| Crystal | Space group | Case | experiment | Method | Compression modulus [GPa] |
|---|---|---|---|---|---|
| monoclinic Al4N3P | Pm, no. 6 | - | - | GGA-PBEsol | 153 |
| tetragonal Cd5S2SeTe2 | I-4m2, no. 119 | - | - | Stillinger-Weber (force field) | 50 |
| hexagonal indium | P63/mmc, no. 194 | started as P63/mmc | In (fct, I4/mmm): bulk modulus 41.1 GPa | GGA-PBEsol | 44 |
| rhombohedral MgLa2HfO6 (magnesium lanthanum hafnium oxide) | R3, no. 146 | - | - | MACE-MPA-0 (machine-learned potential) | 104 |
| thortveitite-type indium disilicate | - | - | - | GGA-PBEsol | 162 |
| α-osmium tetraphosphide | - | - | - | GGA-PBEsol | 181 |
| orthorhombic B5N3PAs | Imm2, no. 44 | - | - | PET-OMAD-S (machine-learned potential) | 247 |
| orthorhombic YIn2AlN4 (yttrium indium aluminum nitride) | Cmmm, no. 65 | - | - | GGA-PBEsol | 189 |
| orthorhombic Ti6N (titanium nitride) | Cmmm, no. 65 | - | - | GGA-PBEsol | 130 |
| orthorhombic In2S2Te | Immm, no. 71 | - | - | PET-OMat-S (machine-learned potential) | 36 |
| monoclinic Nb5Mo3C4 (niobium molybdenum carbide) | Cm, no. 8 | - | - | GGA-PBEsol | 249 |
| orthorhombic Rh-In-Sn compound Rh2In3Sn | Fmm2, no. 42 | - | - | r²SCAN | 102 |
| tetragonal Hf-Mn-Ru compound HfMnRu2 | P4/mmm, no. 123 | - | - | MACE-MPA-0 (machine-learned potential) | 203 |
| orthorhombic Y2ZrNiCu2Al3 | Amm2, no. 38 | - | - | GGA-PBEsol | 104 |
| Ru2CoAl3 | P4/mmm | - | - | GGA-PBEsol | 209 |
| rhombohedral ordered Hf0.5Ti0.5Ge | R-3m, no. 166 | - | - | PET-MAD-S 1.6 (machine-learned potential) | 116 |
| tetragonal MgCdHgS3 (magnesium cadmium mercury sulfide) | P-4m2, no. 115 | - | - | GGA-PBEsol | 59 |
| rhombohedral GeBi2S4 | R-3m, no. 166 | - | - | rVV10 | 42 |
| tetragonal In2GaNSb2 | P-4m2, no. 115 | - | - | PET-OMat-S (machine-learned potential) | 54 |
| orthorhombic GeHfO4 | Cmmm, no. 65 | - | GeHfO4 (I41/a): bulk modulus 242 GPa | PET-OMAD-S+D3(BJ) (machine-learned potential) | 230 |
| monoclinic Ta2NbC2N | Cm, no. 8 | - | - | GGA-PBEsol | 317 |
| monoclinic Ga2In2Te5Se | Cm, no. 8 | - | - | rVV10 | 30 |
| trigonal TiTa2V3N6 (titanium tantalum vanadium nitride) | P3m1, no. 156 | - | - | GGA-PBEsol | 337 |
| rhombohedral Mo-Zn-Ga compound MoZn3Ga3 | R-3m, no. 166 | - | - | GGA-PBEsol | 117 |
| rhombohedral Y2InS (yttrium indium sulfide) | R-3m, no. 166 | - | - | PET-OMat-S (machine-learned potential) | 65 |
| rhombohedral Y2GeC | R-3m, no. 166 | - | - | GGA-PBEsol | 86 |
| hexagonal Nb-Ru compound NbRu7 | P-6m2, no. 187 | - | - | GGA-PBEsol | 313 |
| tetragonal Y-Cu-Au compound YCuAu2 | P4/mmm, no. 123 | - | - | GGA-PBEsol | 110 |
| rhombohedral La-Pd-Cd compound LaPd2Cd | R-3m, no. 166 | - | - | HSE | 74 |
| trigonal Nb-W compound NbW5 | P-3m1, no. 164 | - | - | GGA-PBEsol | 299 |
| tetragonal ScZrSi2Sb2 | P4mm, no. 99 | - | - | HSE | 99 |
| InRh2NiC | P4/mmm | - | - | GGA-PBEsol | 232 |